Calculated properties

Compound  Space group  Case  Method  Remark  CBM depth below vacuum [eV]
(100) CsRbTlSb surface  Imm2, no. 44  4.6 Å thick film  MS-B86bl  -  0.90
Hf2S2SeTe  Pm  sheet, 2 layers  r²SCAN+D3(BJ)  doubtful  5.16
(11-20) Ga3Al2P2Sb3 surface  R3m, no. 160  6.2 Å thick film  LDA  -  4.94
(010) Y4N2Te3 surface  C2/m, no. 12  4.0 Å thick film  r2SCAN  -  3.27
(110) M-type GdTaO4 surface  -  9.6 Å thick film  PBEsol  -  2.34
ScAsTe  -  (010) surface slab, thickness ≈ 8 Å, indices referred to the ordered cell  r2SCAN  -  4.42
CaMgS2  -  (001) surface slab, about 8 Å thick, orientation given in the ordered crystal's axes, with cadmium in place of the outermost magnesium  TASK  -  1.43
HfSSe  -  sheet  r2SCAN  -  5.09